thermal ALD of Cu on Cu(111) from Cu(P(CH3)3)Cp, then NH3, then H2, doses: 10 Pa for 2 s then 100 Pa for 10 s then 100 Pa for 10 s, with 5 s purges; a mean-field microkinetic model on r2SCAN+rVV10//rev-vdW-DF2 (worse than guessing on published processes) (remark: this model missed its lab check; the precursor already loosens a ligand as it lands; the model has no sink for the precursor's carbon, so any that stays limits growth; self-limited growth); net Cu growth per cycle (100 °C): 0.81 atoms/nm²; net Cu growth per cycle (200 °C): 2.6 atoms/nm²; net Cu growth per cycle (300 °C): 3.3 atoms/nm²; net Cu growth per cycle (400 °C): 4.8 atoms/nm²
reaction Al(C2H5)3* → Al(C2H5)2* + C2H5* on Al/Sc-terminated Al3Sc(111) precovered with 2.5 Me-amd per nm², 2.03 nm² cell, Me-amd: N,N'-dimethylacetamidinate; optB88-vdW//rev-vdW-DF2 (remark: the same calculation in rev-vdW-DF2 missed its lab check on clean surfaces' barriers; the layer rearranges into a higher form than its reference, and a lower one may exist; the clean surface's cell may differ in width); energy of the transition state less that on the clean surface, both relative to the gas: 1.09 eV
aqueous cleavage of the Si-Si bond of SiF₃-SiF₃ (a cluster model of silicon) by F⁻, with 3 extra explicit water molecules and 1 M etchant, via an associative route; LC-ωPBE-D3(BJ)/SMD//B3LYP-D4 (remark: this method missed its lab check; no saddle was found, so a constrained structure stands in for it); Gibbs energy of the first transition state relative to the separated reactants (Si-O forms and H transfer, 25 °C): 21.4 kJ/mol
gaseous Sc(C12H22NO2)3 (C12H22NO2 has SMILES CCC(C=C([O-])C(C)(C)C)=NCCOC), from the crystal with space group P21/c, 4 formula units per primitive cell, hypothetical packing copied from the Er analogue; rev-vdW-DF2; dipole moment: 3.19 D; mean Sc-O bond length: 2.210 Å; mean Sc-N bond length: 2.342 Å
otherwise H-covered Ge(110), reaction Si2Cl6(g) → Si2Cl5* + Cl* (dissociative adsorption) at two bonded surface atoms (bare Ge and bare Ge), 1.36 nm² cell; r2SCAN+rVV10; zero-point correction to the activation barrier (from the adsorbed state): 0.00 eV; zero-point correction to the transition-state energy (relative to the separated reactants): 0.01 eV; zero-point correction to the adsorption energy before reaction: 0.01 eV; zero-point correction to the reaction energy (from the separated reactants to the product): 0.03 eV
the aqueous oxidation of the Si-Ge bond of Si(GeH3)2(OH)-GeH3 (a cluster model of SiGe) by H2O2 with HCl, 3 further explicit waters, etchant at 1 mol/L, its parts already together, multistep oxidation; ωB97M-V/C-PCM//B3LYP-D4 (remark: this method missed its lab check; the change with temperature is unreliable; a structure keeps a stray imaginary mode; ωB97M-V's barriers for Ge and SiGe are far above those from measured etch rates); log10 of the Eyring rate per bond in s⁻¹ (80 °C, 1 mol/L of preassociated etchant): -3.5
gas-phase reaction Ru(C2H5)Cp(CO)2 + Si(NH2)4 → Ru(C2H5)(NH2)(CO)2 + Si(NH2)3(cyclo[CHCHCHCHCH]), second reactant: a molecular model of an amino group; surface modeled: silicon nitride; ωB97X-D3(BJ) (remark: another of the model's groups binds in the highest saddle, which may lie too low); transition-state entropy at 298 K and 1 bar (relative to the separated reactants, singlet path, step 2 of 2): -204.8 J/(mol K); zero-point contribution to the transition-state enthalpy (relative to the separated reactants, singlet path, step 2 of 2): 7.1 kJ/mol
4H-silicon carbide [P6₃mc, hexagonal], defect pair of a Si-on-C antisite defect and Al substituting for Si, 4H polytype, charge +1, on the Si site with 4 C at 1.88 to 1.89 Å and the C site with 4 Si at 1.89 Å, atom: Al with 4 C at 1.92 to 2.25 Å and 4 Si at 2.47 to 2.57 Å, part of the defect; r2SCAN ΔSCF (remark: such values missed their lab check, which had only other elements); core-level Al 2p binding-energy shift (relative to Al on Si's site at charge -1): 1.68 eV; initial-state part of the Al 2p shift (relative to Al on Si's site at charge -1): 1.77 eV; final-state (screening) part of the Al 2p shift (relative to Al on Si's site at charge -1): -0.09 eV
WC [P-6m2], WC-type structure, under a constant hydrostatic pressure of 4 GPa, in tension along [2-1-10], other stresses relaxed, stress and strain counted from the hydrostatic state; r²SCAN; distance between the W-C neighbours that the load stretches most (at 27.5% tensile strain): 2.390 Å; distance between the W-C neighbours that the load stretches most (at 30% tensile strain): 2.398 Å
O vacancy with added S near the amorphous HfO₂/amorphous SiO₂ interface, in the amorphous HfO₂, 1.2 Å away from interface 1; HSE06 (remark: one site in one model; this method missed its lab check); isotropic S-33 hyperfine coupling of the atom with the most spin (charge state +3): 33.7 MHz
formation of IrH(CH₃O)(acac)(cod) from Ir(acac)(cod) and CH₃OH by gas-phase oxidative addition, acac: acetylacetonate, cod: 1,5-cyclooctadiene; transition-state theory with Eckart tunneling on PBE0-D3(BJ)//ωB97X-D3(BJ) (remark: the same calculation in ωB97M-V missed its lab check on rates; may be far slower at low pressure); log10 of the rate constant in cm³ molecule⁻¹ s⁻¹ (100 °C, high-pressure limit): -32.9; log10 of the rate constant in cm³ molecule⁻¹ s⁻¹ (200 °C, high-pressure limit): -29.1; log10 of the rate constant in cm³ molecule⁻¹ s⁻¹ (300 °C, high-pressure limit): -26.6; log10 of the rate constant in cm³ molecule⁻¹ s⁻¹ (400 °C, high-pressure limit): -24.8
β-gallium oxide [C2/m, monoclinic], vanadium substituting for Ga, 6-fold O-coordinated Ga site, mean distance 2.00 Å, total magnetic moment 0 μB for q = +2 and 1 μB for q = +1, metastable configuration for q = +2; DD-r2SCAN (remark: the host also self-traps holes; such values missed their lab check); vertical emission energy if radiative (hole capture at charge +1): 0.20 eV; vertical photoionization energy (hole release from charge +2): 2.73 eV